Simulation summary

Heusler Ru2FeSn, (110) surface plane, d_slab = 8.7 Å by r2SCAN meta-GGA (remark: doubtful: it includes the strain energy of another functional's geometry) => surface energy σ 2.0 J/m²
SiGe2N4 (P2_1/m, #11), (010) surface plane, d_slab = 6.0 Å by PET-OMat-S+D3(BJ) (machine-learned potential) => surface energy σ 2.4 J/m²
iron cobalt oxide FeCoO2 (P4/mmm, #123), (110) surface plane, d_slab = 4.2 Å by DFT (PBEsol) (remark: not the ground state) => surface energy σ 0.6 J/m²
B2 NiAl, (110) surface plane, d_slab = 4.1 Å by DFT-LDA (remark: doubtful: it includes the strain energy of another functional's geometry) => surface energy σ 2.1 J/m²
PdAuIn4Sb4 (C222), (010) surface, 11.8 Å film by DFT-LDA (remark: doubtful: it includes the strain energy of another functional's geometry) => surface energy σ 0.5 J/m²
lead tin selenide Pb4SnSe5 (I4/mmm, #139), (110) surface plane, d_slab = 12.1 Å by DFT (PBEsol) (remark: doubtful) => surface energy σ 0.2 J/m²
BaZnAsF (P4/nmm, #129), (100) surface plane, d_slab = 4.2 Å by SevenNet-l3i5 (machine-learned potential) => surface energy σ 0.4 J/m²
Ti-Co-Ni-Al compound TiCoNiAl (P4mm, #99), (110) surface plane, d_slab = 4.1 Å by DFT (PBEsol) => surface energy σ 1.8 J/m²